Sr2CoHfO6 (#123) by r2SCAN+U → g(EF) 0.075 per eV per atom
MgNi6Zn5 (Immm) by r2SCAN → g(EF) 0.28 per eV per atom
V13Al3 (#38) by r2SCAN → g(EF) 0.76 per eV per atom
La2Zn2Ga (#65) by r2SCAN → g(EF) 0.89 per eV per atom